Within DFT (r2SCAN), triclinic WCu₂O₄ (space group P1̄) is found to have an elastic constant (C24) of -14.4 GPa, an elastic constant (C25) of -15.0 GPa, an elastic constant (C26) of -13.0 GPa, an elastic constant (C34) of -12.4 GPa, an elastic constant (C35) of 1.3 GPa and an elastic constant (C36) of -5.2 GPa.
cubic Ni₄MnCe (space group F4̄3m) was studied in DFT (r2SCAN), where its elastic constant (C11) equals 212 GPa, its elastic constant (C12) equals 114 GPa and its elastic constant (C44) equals 75.3 GPa.